When LaRuGaGe2 (space group #44) is calculated with r²SCAN, the mass density is 7.51 g/cm3, the formation energy ΔE_cp relative to the most competing phases is 53 meV atom⁻¹, the cohesion energy is 4.80 eV atom⁻¹ and the density of states at the Fermi level is 0.46 per eV per atom.

When La3Ru (space group #62) is calculated with a learned potential, on slabs that it relaxed and DFT didn't, the area-weighted surface energy of the Wulff shape (MLIP-relaxed slabs, no DFT relaxation) is 1.00 J/m^2, the relative area of the predominant {hkl} family on the equilibrium crystal shape (ECS), from MLIP-optimized slabs without DFT reoptimization is 20 %, the Wulff shape flatness (MLIP-relaxed slabs, no DFT relaxation) is 1.05, the Wulff shape elongation (MLIP-relaxed slabs, no DFT relaxation) is 1.07 and the Wulff particle sphericity Ψ (surface slabs relaxed by a machine-learning force field, not DFT) is 0.97.

When the sulfur-bridged dimer of Si (left) and Si(O) (right), each capped with hydrogen, subjected to +1% strain is calculated with GGA-PBE, the E_strain + E_steric is 0.88 eV per dimer and the IE is 5.19 eV.

We ran r2SCAN+rVV10 on NiHfF8 (space group #12) and found that its mass density is 5.40 g/cm3, its formation energy ΔE_cp relative to the most competing phases is 143 meV atom⁻¹ and its cohesion energy is 4.59 eV atom⁻¹.

When the (110) surface of zinc-blende AlP (space group F-43m) is calculated with r2SCAN+rVV10, the IP is 5.97 eV.

When Li4OI2 (space group #139) is calculated with r²SCAN, the ε_elec from r2SCAN is 3.72.

When Pb3Cu2Si2S8 (space group #5) is calculated with r2SCAN+rVV10, averaged at 300 K, the mean hole effective mass m_h* is 2.08 m₀.

We ran r²SCAN on the (10-14) surface of LiAl(CO3)2 (space group R-3) and found that its surface energy γ is 0.61 J/m^2.

When the (001) surface of tetragonal BiOI (space group P4/nmm) is calculated with r2SCAN+rVV10, the IP is 6.60 eV.

When K2Cd2O3 (space group #14) is calculated with r²SCAN, the ΔE_f is -1.29 eV atom⁻¹.

We ran VASP (PBEsol with hybrid band edges) on SnSe, doped with 10^20.25 cm⁻³ Na, grown at 495 °C with anion share 0.7 and found that its log₁₀(p/cm⁻³) is 20.24, its acceptor ionisation energy is 0.00163 eV and its dopant supersaturation is 0.135 eV.

When olivine LiScGeO4 is calculated with r²SCAN, the mass density is 3.95 g/cm3, the formation energy ΔE_cp relative to the most competing phases is 5 meV atom⁻¹ and the cohesion energy is 5.67 eV atom⁻¹.